First-principles data

Formula & Symmetry & Theory & Result \\
\hline
FeMg$_{2}$O$_{4}$ & Cmmm, No. 65 & r2SCAN+U & volume 10 Å³/atom \\
Ba$_{2}$GeIn$_{7}$ & P$\bar{4}$m2, No. 115 & r2SCAN meta-GGA & phonon-limited resistivity at 300 K along the best direction in r2SCAN, with any correction for spin-orbit coupling 22.95 μΩ cm \\
Cd$_{3}$MgTe$_{4}$ & I$\bar{4}$2m, No. 121 & HISS & calculated band gap by HISS 2.29 eV; calculated excess of the least direct gap over the band gap by HISS 0.00 eV \\
CsScMo2O8 & P-3m1 & HSE06 hybrid DFT & calculated band gap 5.2 eV \\